First-principles data

GGA-PBE predicts that Ge substituting for Si (site 4 of 4) in SiO2 (P1) (1 in 8) has a calculated largest gap near E$_{F}$ of 5.095 eV and a calculated occupied-unoccupied gap of 5.095 eV. Measurements on undoped SiO2 (hexagonal, P3121) find a band gap of 8.9 eV (direct).